the aqueous cleavage of the Sn-O bond of SnF3-OSn(OH)3 (a cluster model of SnO2) by F⁻, 3 further explicit waters, etchant at 1 mol/L, a path on which the metal first binds the new group by ωB97M-V/SMD//B3LYP-D4 (remark: this method missed its lab check; rough, as its top isn't a saddle; the metal has fewer neighbors than in many solids, so may react far more easily than its film; the metal may hold too few waters; ωB97M-V's barriers on metals are below measured ones; forms with a further bridge, which can be much lower, were left out) -> gas-phase electronic energy term in the Gibbs free energy barrier ΔG‡ at 25 °C 59.3 kJ/mol, contribution of implicit solvation to the free energy of activation at 25 °C 27.0 kJ/mol, zero-point energy contribution to the Gibbs free energy of activation at 25 °C -3.7 kJ/mol, thermal enthalpy contribution to the Gibbs free energy of activation at 25 °C 1.2 kJ/mol, entropy term (-TΔS) of the free energy barrier at 25 °C -4.3 kJ/mol
Ge-Ge bond-breaking attack of OH⁻(aq) on the Ge(GeH3)(OH)2-GeH3 cluster model of germanium, 4 additional explicit water molecules, 1 M etchant, associative mechanism by ωB97M-V/SMD//B3LYP-D4 (remark: this method missed its lab check; ωB97M-V's barriers for Ge and SiGe are far above those from measured etch rates) -> gas-phase electronic energy term in the Gibbs free energy barrier ΔG‡ at 25 °C -82.1 kJ/mol, contribution of implicit solvation to the free energy of activation at 25 °C 92.9 kJ/mol, zero-point energy contribution to the Gibbs free energy of activation at 25 °C 0.2 kJ/mol, thermal enthalpy contribution to the Gibbs free energy of activation at 25 °C -1.9 kJ/mol, entropy term (-TΔS) of the free energy barrier at 25 °C 59.3 kJ/mol
cleavage of the Si–O bond by H3PO4 in water for the Si(OSiH3)(OH)2-OSiH3 cluster model of SiO2, 6 additional explicit water molecules, 1 M etchant, associative mechanism by ωB97M-V/SMD//B3LYP-D4 (remark: this method missed its lab check) -> gas-phase electronic energy term in the Gibbs free energy barrier ΔG‡ at 25 °C -39.4 kJ/mol, contribution of implicit solvation to the free energy of activation at 25 °C 25.4 kJ/mol, zero-point energy contribution to the Gibbs free energy of activation at 25 °C 19.6 kJ/mol, thermal enthalpy contribution to the Gibbs free energy of activation at 25 °C -6.6 kJ/mol, entropy term (-TΔS) of the free energy barrier at 25 °C 72.7 kJ/mol
the aqueous cleavage of the W-O bond of WO2(OH)-OWO2OH (a cluster model of WO3) by HO2⁻ (keeping its O-O bond), 3 further explicit waters, etchant at 1 mol/L, a path on which the metal first binds the new group by ωB97M-V/SMD//B3LYP-D4 (remark: this method missed its lab check; the metal has fewer neighbors than in many solids, so may react far more easily than its film; the metal may hold too few waters; ωB97M-V's barriers on metals are below measured ones; forms with a further bridge, which can be much lower, were left out) -> gas-phase electronic energy term in the Gibbs free energy barrier ΔG‡ at 25 °C 5.1 kJ/mol, contribution of implicit solvation to the free energy of activation at 25 °C 51.3 kJ/mol, zero-point energy contribution to the Gibbs free energy of activation at 25 °C -9.0 kJ/mol, thermal enthalpy contribution to the Gibbs free energy of activation at 25 °C -1.2 kJ/mol, entropy term (-TΔS) of the free energy barrier at 25 °C 0.8 kJ/mol
aqueous-phase reaction of HF with SiH2(SiH3)-SiH3 (Si cluster model) that breaks the Si-Si bond, 1 extra explicit H2O, 1 M etchant, associative mechanism by ωB97M-V/SMD//B3LYP-D4 (remark: this method missed its lab check) -> gas-phase electronic energy term in the Gibbs free energy barrier ΔG‡ at 25 °C 189.1 kJ/mol, contribution of implicit solvation to the free energy of activation at 25 °C -86.1 kJ/mol, zero-point energy contribution to the Gibbs free energy of activation at 25 °C 7.8 kJ/mol, thermal enthalpy contribution to the Gibbs free energy of activation at 25 °C 1.2 kJ/mol, entropy term (-TΔS) of the free energy barrier at 25 °C 37.2 kJ/mol
the aqueous cleavage of the Zr-O bond of Zr(OH)2F-OZr(OH)3 (a cluster model of ZrO2) by H2O2 (keeping its O-O bond), 3 further explicit waters, etchant at 1 mol/L, a path on which the metal first binds the new group by ωB97M-V/SMD//B3LYP-D4 (remark: this method missed its lab check; the metal has fewer neighbors than in many solids, so may react far more easily than its film; the metal may hold too few waters; ωB97M-V's barriers on metals are below measured ones; forms with a further bridge, which can be much lower, were left out) -> gas-phase electronic energy term in the Gibbs free energy barrier ΔG‡ at 25 °C 48.3 kJ/mol, contribution of implicit solvation to the free energy of activation at 25 °C 2.5 kJ/mol, zero-point energy contribution to the Gibbs free energy of activation at 25 °C 1.9 kJ/mol, thermal enthalpy contribution to the Gibbs free energy of activation at 25 °C -5.4 kJ/mol, entropy term (-TΔS) of the free energy barrier at 25 °C 9.9 kJ/mol
aqueous oxidation of the Ge-H bond of GeH2(GeH3)-H (a cluster model of germanium) by peracetic acid with HF, 1 mol dm⁻³ preassociated etchant, 3 further water molecules treated explicitly, oxidation in one elementary step by ωB97M-V/SMD//B3LYP-D4 (remark: this method missed its lab check; B3LYP-D4 and ωB97M-V disagree, so the saddle may be misplaced; probably too high, as this functional overestimates saddles with a long O-O bond; ωB97M-V's barriers for Ge and SiGe are far above those from measured etch rates) -> gas-phase electronic energy term in the Gibbs free energy barrier ΔG‡ at 25 °C 104.5 kJ/mol, contribution of implicit solvation to the free energy of activation at 25 °C -13.8 kJ/mol, zero-point energy contribution to the Gibbs free energy of activation at 25 °C -6.5 kJ/mol, thermal enthalpy contribution to the Gibbs free energy of activation at 25 °C 3.1 kJ/mol, entropy term (-TΔS) of the free energy barrier at 25 °C 44.0 kJ/mol
reaction of Si(OH)F2-NHSiH3 (cluster model of silicon nitride) with HO2⁻ in water that cleaves the Si-N bond of the cluster while leaving the O-O bond of HO2⁻ intact, 3 additional explicit water molecules, 1 M etchant, associative mechanism by ωB97M-V/SMD//B3LYP-D4 (remark: this method missed its lab check; a deeper minimum may come first, from which it would be higher; ωB97M-V's Si-N barriers are far below those from measured etch rates) -> gas-phase electronic energy term in the Gibbs free energy barrier ΔG‡ at 25 °C 109.7 kJ/mol, contribution of implicit solvation to the free energy of activation at 25 °C -40.8 kJ/mol, zero-point energy contribution to the Gibbs free energy of activation at 25 °C -16.4 kJ/mol, thermal enthalpy contribution to the Gibbs free energy of activation at 25 °C 0.9 kJ/mol, entropy term (-TΔS) of the free energy barrier at 25 °C -7.4 kJ/mol